{"formula": "monoclinic HfO2", "sg": "P21/c", "case": "Ca on Hf's site next to N on O's site, in its lowest form at each charge", "xc": "r2SCAN", "remark": "not checked against measurements", "Ω_rel for q = +2 with E_F at the valence-band maximum [Å3]": 10.0, "Ω_rel for q = +2 with E_F at the conduction-band minimum [Å3]": 11.7}
{"formula": "theta-alumina", "case": "Ru_i center, in the lowest form on its migration path", "xc": "r2SCAN", "remark": "not checked against measurements", "Ω_rel for q = +1 with E_F at the valence-band maximum [Å3]": 15.1, "Ω_rel for q = +1 with E_F at the conduction-band minimum [Å3]": 22.3}
{"formula": "diamond cubic Si", "sg": "Fd-3m", "case": "Se on Si's site next to interstitial O, in its lowest form at each charge", "xc": "r2SCAN", "Ω_rel for q = +2 with E_F at the valence-band maximum [Å3]": 17.1, "Ω_rel for q = +2 with E_F at the conduction-band minimum [Å3]": 11.5, "biaxial strain coefficient of the defect formation energy ((001) plane, tensile positive), lowest value over all orientations, charge state +2, Fermi energy at the valence-band edge [meV/%]": -134, "upper bound over defect orientations of the formation energy change per unit tensile biaxial strain in the (001) plane, charge +2, Fermi level at VBM [meV/%]": -126, "lowest slope of formation energy vs. tensile strain among defect orientations, uniaxial stress along [110], charge +2, Fermi level at the valence band maximum [meV/%]": -116, "maximum strain derivative of the defect formation energy over orientations, uniaxial tension along [110], charge state +2, Fermi level at the VBM [meV/%]": -10}
{"formula": "HfZrO4 (HZO)", "sg": "No. 7", "case": "W_Hf-Mg_Hf complex, an ordered alloy, in its lowest form at each charge", "xc": "DD-r2SCAN", "remark": "not checked against measurements", "Ω_rel for q = -2 with E_F at the valence-band maximum [Å3]": -0.2, "Ω_rel for q = -2 with E_F at the conduction-band minimum [Å3]": -4.5}
{"formula": "InP (indium phosphide)", "case": "Mo_In center, in its lowest form at each charge", "xc": "r2SCAN", "remark": "the spin is unsure", "relaxation volume in charge state 0 [Å3]": -10.1, "biaxial strain coefficient of the formation energy, (001) plane, tensile strain positive, charge state q = 0 [meV/%]": 39, "formation energy change per unit tensile strain under [110] uniaxial stress, defect charge 0 [meV/%]": 19}
{"formula": "alpha-quartz germanium dioxide", "case": "Ti_Ge center, in its lowest form at each charge", "xc": "HSE06", "remark": "not checked against measurements", "relaxation volume in charge state 0 [Å3]": 11.4, "biaxial strain coefficient of the formation energy, (001) plane, tensile strain positive, charge state q = 0 [meV/%]": -42, "minimum ∂E_form/∂ε over orientations, uniaxial tension along [100] with lateral relaxation, charge state 0 [meV/%]": -24, "maximum ∂E_form/∂ε over orientations, uniaxial tension along [100] with lateral relaxation, charge state 0 [meV/%]": 0}
{"formula": "A-lanthanum oxide", "case": "Sr_La-Si_La complex, in its lowest form at each charge", "xc": "DD-r2SCAN", "remark": "not checked against measurements", "relaxation volume in charge state 0 [Å3]": -3.4, "biaxial strain coefficient of the formation energy, (001) plane, tensile strain positive, charge state q = 0 [meV/%]": 266, "minimum ∂E_form/∂ε over orientations, uniaxial tension along [100] with lateral relaxation, charge state 0 [meV/%]": 45, "maximum ∂E_form/∂ε over orientations, uniaxial tension along [100] with lateral relaxation, charge state 0 [meV/%]": 54}
{"formula": "wurtzite GaN", "sg": "P63mc", "case": "Sn on Ga's site next to interstitial F, in its lowest form at each charge", "xc": "r2SCAN", "remark": "not checked against measurements", "Ω_rel for q = +1 with E_F at the valence-band maximum [Å3]": 17.6, "Ω_rel for q = +1 with E_F at the conduction-band minimum [Å3]": 23.3, "strain derivative of the defect formation energy, dE_f/dε, for biaxial tension in the (001) plane, q = +1, E_F at the VBM [meV/%]": -276, "lowest slope of formation energy vs. tensile strain among defect orientations, uniaxial stress along [100], charge +1, Fermi level at the valence band maximum [meV/%]": -108, "maximum strain derivative of the defect formation energy over orientations, uniaxial tension along [100], charge state +1, Fermi level at the VBM [meV/%]": -85}
{"formula": "low quartz (silica)", "case": "O_i-Zr_Si complex, in its lowest form at each charge", "xc": "DD-r2SCAN", "remark": "not checked against measurements", "relaxation volume in charge state 0 [Å3]": 31.9, "biaxial strain coefficient of the formation energy, (001) plane, tensile strain positive, charge state q = 0 [meV/%]": -110, "minimum ∂E_form/∂ε over orientations, uniaxial tension along [100] with lateral relaxation, charge state 0 [meV/%]": -70, "maximum ∂E_form/∂ε over orientations, uniaxial tension along [100] with lateral relaxation, charge state 0 [meV/%]": -22}
{"formula": "3C-silicon carbide", "sg": "No. 216", "case": "Sc_Si center, in its lowest form at each charge", "xc": "HSE06", "remark": "not checked against measurements", "Ω_rel for q = -1 with E_F at the valence-band maximum [Å3]": 10.1, "Ω_rel for q = -1 with E_F at the conduction-band minimum [Å3]": 10.5, "strain derivative of the defect formation energy, dE_f/dε, for biaxial tension in the (001) plane, q = -1, E_F at the VBM [meV/%]": -194, "rate of change of formation energy with axial tensile strain, stress applied along [110] only, charge -1, electron chemical potential at the valence band maximum [meV/%]": -103}
{"formula": "AlN (aluminum nitride)", "case": "Zr_Al-S_N complex, in its lowest form at each charge", "xc": "HSE06", "remark": "not checked against measurements", "relaxation volume in charge state 0 [Å3]": 22.0, "biaxial strain coefficient of the formation energy, (001) plane, tensile strain positive, charge state q = 0 [meV/%]": -462, "formation energy change per unit tensile strain under [100] uniaxial stress, defect charge 0 [meV/%]": -164}
{"formula": "c-indium oxide", "case": "Ag_In center, in its lowest form at each charge", "xc": "r2SCAN", "remark": "not checked against measurements", "relaxation volume in charge state 0 [Å3]": 1.1, "lowest (most negative or least positive) strain derivative of the formation energy among defect orientations, (001) biaxial tension, q = 0 [meV/%]": -35, "max. slope of formation energy vs. (001) biaxial tensile strain across orientational variants of the defect, charge 0 [meV/%]": 6, "minimum ∂E_form/∂ε over orientations, uniaxial tension along [110] with lateral relaxation, charge state 0 [meV/%]": -53, "maximum ∂E_form/∂ε over orientations, uniaxial tension along [110] with lateral relaxation, charge state 0 [meV/%]": 57}